First-principles data

An O atom (bonded to 4 In; 2.63 Å from the defect) at an O vacancy with one H 2.2 Å away (charge -1; as H on metal; the missing O was bonded to 4 In; the metals nearest to the vacant site are In at 1.8 Å, In at 2.0 Å, In at 2.4 Å, In at 2.6 Å and In at 3.7 Å) in amorphous In-Ga-Zn-O (In:Ga:Zn = 3:1:1) was studied in r2SCAN (remark: such values missed their lab check; a learned potential made the glass; it may ionize in a larger cell; metals trap two of the electrons, and in HSE06 such forms are almost never as stable as charge +1), where its C_Q(¹⁷O) equals 2.56 MHz and its electric-field-gradient (EFG) asymmetry η equals 0.59.
Within RPBE, a 4-atom Bi cluster on W(110), with half a layer of O in threefold hollows (2×1) (lowest form found, unreacted with the surface) (remark: the same calculation in r2SCAN+rVV10 missed its lab check; a larger cell may hold a lower, longer shape; a cluster changed between flat and heaped in this method; the flat form isn't level) is found to have an average adatom–adatom binding energy per atom of the cluster, isolated-adatom reference (positive = attractive) of -0.20 eV, an energy cost of splitting off one atom as an isolated adatom of -0.63 eV, a binding energy per atom relative to free atoms (positive = bound) of 2.13 eV and a binding energy relative to separate adsorbed clusters of 2 and 2 atoms (positive if bound) of -0.66 eV.